| Compound | Functional | Remark | Result |
|---|---|---|---|
| beryllium-doped BP with a dopant concentration of 10^19.7 cm⁻³, annealed at 700 °C after growth at 1100 °C, an anion share of 0.5 and a hydrogen partial pressure of 10^−1 bar | VASP (PBEsol with hybrid band edges) | - | log10 of the free hole concentration p in cm⁻³ 19.69; acceptor ionization energy E_A 0.0792 eV; common logarithm of the solubility per cubic centimeter 18.90; supersaturation (μ − μ_sat) 0.446 eV |
| GaSb:Be ([Be] = 10^17.4 cm⁻³, growth temperature 600 °C, anion share 0.5) | VASP (PBEsol) | - | log10 of the free hole concentration p in cm⁻³ 19.39; log10 of the compensating charge density in e/cm³ 14.08; supersaturation (μ − μ_sat) -0.736 eV |
| beryllium-doped GaAs with a dopant concentration of 10^18.3 cm⁻³, annealed at 550 °C after growth at 720 °C, an anion share of 0.75 and a hydrogen partial pressure of 10^−1 bar | VASP (PBEsol) | - | log10 of the free hole concentration p in cm⁻³ 18.30; log10 of the compensating charge density in e/cm³ 14.55; common logarithm of the solubility per cubic centimeter 20.71; supersaturation (μ − μ_sat) -0.981 eV |
| Cu2O, doped with 10^16 cm⁻³ Ca, grown at 875 °C with anion share 0.95 and 10^0 bar of hydrogen, annealed at 875 °C | VASP (PBEsol) | hydrogen from H2 or its compound with the anion, whichever gives it the lower chemical potential | log10 of the free hole concentration p in cm⁻³ 20.61 |
| GaSe, doped with 10^18.3 cm⁻³ Cd and 10^20.3 cm⁻³ O, grown at 900 °C with anion share 1 | HSE06 defect energies in mass-action equilibrium | - | log10 of the free hole concentration p in cm⁻³ 16.53 |
| SnO:Li ([Li] = 10^17.65 cm⁻³, growth temperature 475 °C, anion share 1) | VASP (PBEsol with hybrid band edges) | - | log10 of the free hole concentration p in cm⁻³ 17.63; acceptor ionization energy E_A 0.0606 eV; supersaturation (μ − μ_sat) -0.215 eV |
| WS2:Nb ([Nb] = 10^20.7 cm⁻³, growth temperature 1100 °C, anion share 0.65) | VASP (PBEsol) | - | log10 of the free hole concentration p in cm⁻³ 20.70; acceptor ionization energy E_A 0.110 eV; supersaturation (μ − μ_sat) -0.117 eV |
| Ga-doped Ge (10^19.9 cm⁻³) grown at 600 °C | VASP (PBEsol with hybrid band edges) | - | log10 of the free hole concentration p in cm⁻³ 19.90 |